DFT results

compound	space group	case	theory	result
Nb$_2$SnPtSe$_8$	P3m1	on the lattice of PtSnV2Se8	PBE	density of states within about 0.4 eV of the Fermi energy 0.388 states/eV per atom
In2GeSiO7	Cm	+1.2% biaxial strain in the (010) plane	PBE0@PBE	calculated E$_g$ 4.63 eV